Simulation summary

* TiMo2RuN4 (P-3m1), S substituting for N (next to 3 Mo and 3 Ru), 1 in 16: HISS density of states within about 0.4 eV of the Fermi level 0.292 states/eV per atom
* yttrium scandium aluminum nitride Y$_2$Sc$_2$AlN$_5$ (No. 12), (100) face, 14.1 Å film: TASK electron affinity 1.17 eV
* intermetallic FeCo$_2$Pt$_3$Ni$_2$ (No. 99): r²SCAN lattice constant a 2.742 Å, lattice constant c 13.60 Å
* nickel titanium germanide Ni$_6$TiGe$_4$ (No. 187): HSEsol density of states within about 0.4 eV of the Fermi level 0.374 states/eV per atom
* KAuCl2 (C2/m), (010) surface, 14.8 Å film: PET-OMat-S (machine-learned potential) surface energy 0.09 J/m²
* Rb$_2$KTeH (No. 123), substitutional Bi impurity at the Te site (Bi$_{\mathrm{Te}}$), 1 in 8: MS0 (remark: doubtful: it includes the strain energy of another functional's geometry) substitution energy 2.81 eV
* intermetallic CrMn$_2$Ni (No. 225): GGA-PBEsol (remark: doubtful) elastic constant C12 170.8 GPa, elastic constant C44 121.1 GPa, largest spin moment on one atom 2.388 μB, Poisson's ratio (Hill average) 0.362
* KScIn2Br6 (R3), neutral In vacancy (site 1 of 2), 30-atom cell, from the pure elements: r²SCAN formation energy 1.64 eV
* intermetallic Pt$_4$Pd$_3$(010) surface (No. 71), 7.8 Å film: HSE (remark: doubtful: it includes the strain energy of another functional's geometry) surface energy 1.77 J/m²
* BaGaSbF(100) surface (No. 129), 9.6 Å film: optB88-vdW ionization potential 3.61 eV
* intermetallic Mg$_6$Pd$_2$Cu(11-20) surface (No. 164), 9.1 Å film: HSE calculated band gap 0.00 eV
* In$_7$GaAs$_5$Sb$_3$ (No. 160), neutral Ga antisite on the In site (Ga$_{\mathrm{In}}$) (site 1 of 7), 48-atom cell, from the pure elements: GGA-PBEsol (remark: doubtful: it relaxed to a cell whose proportions differ from the given one's by over 8%) formation energy 0.02 eV
* yttrium gallium arsenide YGa$_3$As$_4$ (No. 25): r²SCAN lattice constant a 4.099 Å, lattice constant b 8.394 Å, lattice constant c 5.912 Å, density 4.879 g/cm³, mean distance to the nearest neighbour 2.503 Å, mean distance from As to its 3 nearest neighbours 2.504 Å
* alpha-arsenic tritelluride: HSE06+D3(BJ) calculated widest gap near the Fermi level 0.540 eV, calculated gap between filled and empty levels 0.540 eV [experiment: band gap 1.0 eV (298 K)]
* CrB-type YSi (Cmcm): GGA-PBEsol density of states within about 0.4 eV of the Fermi level 0.544 states/eV per atom
* sodium nickelate(100) surface (No. 59), 4.2 Å film: HSE12 (remark: doubtful: this k-mesh is coarse for a metal) ionization potential 5.21 eV
* intermetallic Ti$_2$MoCu (No. 225), neutral Mo antisite on the Ti site (Mo$_{\mathrm{Ti}}$), 32-atom cell, from the pure elements: PET-OMAD-S (machine-learned potential) formation energy 0.65 eV
* Y3Cu4Zn2 (C2/m), (010) surface, 4.3 Å film: vdW-DF3-opt2 (remark: doubtful: it includes the strain energy of another functional's geometry) surface energy 1.40 J/m²
* YRhPO (No. 129): r2SCAN+rVV10 calculated band gap 0.00 eV
* intermetallic TaRhCu$_4$ (No. 216), neutral H interstitial (H$_{\mathrm{i}}$), 24-atom cell: rev-vdW-DF2 density of states within about 0.4 eV of the Fermi level 0.381 states/eV per atom
* indium gallium aluminum phosphide InGaAlP$_3$ (No. 9), (010) face, 17.8 Å film: HSE electron affinity 3.87 eV
* europium(II) hydride(001) surface (No. 62), 10.4 Å film: GGA-PBEsol net magnetic moment 2.33 μB per atom
* Sr$_8$BiSb$_3$O$_2$ (No. 38): r²SCAN density 4.978 g/cm³, mean distance to the nearest neighbour 2.886 Å, lattice constant a 7.055 Å, lattice constant b 7.055 Å, lattice constant c 17.52 Å, mean distance from Bi to its 9 nearest neighbours 3.538 Å
* scandium titanium manganese silicide Sc$_2$TiMnSi$_2$ (No. 115), (001) face, 7.0 Å film: PBEsol+DMFT calculated band gap 0.00 eV
* Na2GaI3 (Immm), S substituting for I (site 2 of 2), 1 in 27: PBE0 calculated widest gap near the Fermi level 2.450 eV, net spin moment of the cell 1 μB, largest spin moment on one atom 0.157 μB
* GaAl5PAs5 (R3), neutral As vacancy (site 1 of 3), 24-atom cell: DD-RSH-CAM calculated gap between filled and empty levels 0.000 eV, largest spin moment on one atom 0.085 μB
* Ga3N2P (R3), neutral N vacancy (site 2 of 2), 24-atom cell, from the pure elements: HSE (remark: doubtful: it includes the strain energy of another functional's geometry) formation energy 2.30 eV
* molybdenum manganese arsenide MoMnAs (No. 216): PET-OMat-S (machine-learned potential) longitudinal speed of sound in a polycrystal 5.926 km/s, transverse speed of sound in a polycrystal 3.238 km/s, elastic Debye temperature 435.4 K
* YTlSSe(11-20) surface (No. 186), 8.0 Å film: HISS electron affinity 2.24 eV
* intermetallic VNi$_2$Al(110) surface (No. 123), 9.3 Å film: DFT-LDA density of states within about 0.2 eV of the Fermi level 0.839 states/eV per atom
* yttrium scandium gallium nitride YScGa$_2$N$_4$ (No. 10), neutral Y-site vacancy (V$_{\mathrm{Y}}$), 32-atom cell: GGA-PBEsol (remark: doubtful: the moment doesn't fit the electron count, so bands are partly filled on this k-mesh) net spin moment of the cell 2.562 μB, largest spin moment on one atom 0.241 μB
* Sc6Ru5Ge (Immm), (001) surface, 13.5 Å film: HSE (remark: doubtful) density of states within about 0.2 eV of the Fermi level 0.488 states/eV per atom